Calculations on Y6Ru5Ag (Immm) with r²SCAN yield a g(E$_F$) of 0.52 per eV per atom. With r2SCAN+rVV10, we obtain for Tl2PaCl6 (P21/c) a V/N of 30.3 Å³ per atom.